DFT results

| compound | symmetry | system | experiment | method | result |
|---|---|---|---|---|---|
| wurtzite-stannite Cu2ZnSiSe4 | - | 1.5 GPa | Cu2ZnSiSe4 (wurtz-stannite, Pmn21) at ambient pressure: smallest direct gap 2.35 eV (300 K) | PBEsol | computed direct band gap 0.568 eV |
| Sn3Si5C8 | P3m1, no. 156 | 0.5 GPa | - | rev-vdW-DF2 | volume 13 Å³ per atom |
| SnVMoS6 | P3m1 | at 1 GPa | - | rev-vdW-DF2 | a 3.392 Å; lattice parameter c 16.91 Å; theoretical density 4.511 g cm⁻³; mean nearest-neighbour distance 2.452 Å; shortest bond length from Mo to its first coordination sphere 2.451 Å; distance from Mo to its farthest first-shell neighbor 2.451 Å |
| CdAuSn | F-43m, no. 216 | - | - | r²SCAN | density of states within about 0.2 eV of the Fermi energy 0.303 states/eV per atom; mean Fermi velocity ⟨vF⟩ 11.26 10⁵ m/s |